Computed values

With r2SCAN+SOC, we obtain for ordered PtGe0.5Sn0.5 [Pmma] a DOS within ~0.4 eV of EF of 0.382 states/eV per atom. Calculations on Fe2Au6Ag [C2/m] with r2SCAN+SOC yield a computed Eg of 0.00 eV. Calculations on gamma-YDS [P2_1/c] with DFT-HSE06 (remark: doubtful: it includes the strain energy of another functional's geometry) yield a formation energy of -3.44 eV atom⁻¹. With DFT-r2SCAN, we obtain for Ti4CoCu3 [I4mm] (-1.6% biaxial strain in the (001) plane) a DOS within ~0.2 eV of EF of 0.731 states/eV per atom, an E_strain of 3.187 meV/atom and an average in-plane normal stress (+ tensile, − compressive) of -2.329 GPa. With HSE06@PBE, we obtain for calcium bromide chloride [Cmmm] a computed Eg^dir of 6.341 eV. Calculations on ordered Sc0.2In0.6Al0.2N [R3m] with r2SCAN+D3(BJ)-ATM yield an electron effective mass of 0.16 m₀. Calculations on ordered Cs0.5K0.5CuC2 [P4/mmm] (+1.5% biaxial (001) strain at constant perpendicular cell length) with DFT-HSE06 yield a mean NN distance of 1.932 Å, a smallest first-neighbour distance of cesium of 3.386 Å and a longest Cs bond length in the first coordination shell of 3.387 Å. With DFT-PBEsol, we obtain for MgIn2P2 [P6_3/mmc] a formation energy of -0.29 eV atom⁻¹.